DFT results

Crystal & Symmetry & Method & Result \\
\hline
Y$_{12}$Rh$_{6}$In & Im-3 & DFT (r2SCAN) & free-carrier plasma energy without interband screening 1.40 eV; energy of the lowest plasmon mode 11.82 eV; localized surface plasmon resonance quality factor −ε$_{1}$/ε$_{2}$ at 633 nm 0.01; solar absorptance at zero transmittance 45 %; T$_{lum}$ (film thickness 10 nm) 24 %; average interband ε₂ between 800 and 2500 nm 34 \\
MgGa$_{2}$Te$_{3}$Se & P1 & r²SCAN+rVV10 shifted to the HSE06 gap & theoretical absorption threshold measured from the band-gap energy 0.12 eV; lowest photon energy with direct absorption coefficient α$_{dir}$ ≥ 10 μm⁻¹ 2.80 eV; optical absorption coefficient for vertical transitions at a wavelength of 589 nm 0.00 per μm; ideal solar conversion efficiency of a 0.5 micron thick PV cell without phonon-assisted absorption 12.2 % \\
Ba2SiSe5 & Cm & r²SCAN+rVV10 & formation energy -1.42 eV atom⁻¹ \\
Ba4SrSb3O12 & Im-3m & DFT (r2SCAN) & ħω_p 2.01 eV; rms band velocity at the Fermi level 4.65 ×10⁵ m/s; ρ$_{0}$ × λ 57.2 ×10⁻¹⁶ Ω m² \\